First-principles data

## H-terminated Ge(100)-(2×1) (one H per dimer atom), those unreacted Ge-H bonds that were held in place (5 per cell) around the step Ge-H* + MoO2Cl2 → Ge-MoO2Cl* + HCl, 1.3 nm² surface cell
finite-field PBEsol results
remark: not checked against measurements; the product may have lower forms; each bond is taken as a local mode
summed infrared intensity of their stretches (after the step, field normal to the surface): 58 km/mol

## hydroxylated (0001) surface of α-Al2O3 at a bridging OH coverage of 15.3 nm⁻², those unreacted O-H bonds that were held in place (12 per cell) around the step O-H* + O-MoF5* → (O)2MoF4* + HF (earlier: MoF6 binds at O-H and loses F as HF), 1.4 nm² surface cell
finite-field PBEsol results
remark: not checked against measurements; each bond is taken as a local mode
summed infrared intensity of their stretches (before the step, field normal to the surface): 77 km/mol

## α-cristobalite SiO2(101) with a single-silanol density of 4.9 nm⁻², those unreacted O-H bonds that were held in place (4 per cell) around the step O-HfBr3* + NH3 → O-HfBr2(NH2)* + HBr (earlier: HfBr4 binds at O-H and loses Br as HBr), 1.6 nm² surface cell
finite-field PBEsol results
remark: not checked against measurements; another conformer than in r2SCAN+rVV10; the product may have lower forms; each bond is taken as a local mode
summed infrared intensity of their stretches (after the step, field normal to the surface): 131 km/mol

## OH-terminated amorphous InGaZnO4 (6.9 OH nm⁻²), those unreacted O-H bonds that were held in place (5 per cell) around the step O-H* + O-SiMe2(NMe2)* → (O)2SiMe2* + HNMe2 (earlier: SiMe2(NMe2)2 binds at O-H and loses NMe2 as HNMe2), 1.2 nm² surface cell
finite-field PBEsol results
remark: not checked against measurements; one small patch, and a learned potential made the glass; each bond is taken as a local mode
summed infrared intensity of their stretches (before the step, field normal to the surface): 48 km/mol

## β-Si3N4(0001) with NH2 and NH coverages of 6.0 and 6.0 nm⁻², those unreacted N-H bonds that were held in place (16 per cell) around the step N-H* + Hf(NEtMe)4 → N-Hf(NEtMe)3* + HNEtMe, 1.5 nm² surface cell
finite-field PBEsol results
remark: not checked against measurements; each bond is taken as a local mode
summed infrared intensity of their stretches (before the step, field normal to the surface): 191 km/mol

## H-terminated Si(110) (apart from the reaction site), those unreacted Si-H bonds that were held in place (8 per cell) around the step SiH2Cl2(g) → SiHCl2* + H* (at two bonded surface atoms (bare Ge and bare Ge)), 1.3 nm² surface cell
finite-field PBEsol results
remark: not checked against measurements; the product may have lower forms; each bond is taken as a local mode
summed infrared intensity of their stretches (after the step, field normal to the surface): 42 km/mol

## hydroxylated monoclinic HfO2(001), with 7.6 bridging OH per nm², those unreacted O-H bonds that were held in place (2 per cell) around the step O-H* + MoO2Cl2 → O-MoO2Cl* + HCl, 1.1 nm² cell
finite-field PBEsol results
remark: not checked against measurements; each bond is taken as a local mode
summed infrared intensity of their stretches (before the step, field normal to the surface): 12 km/mol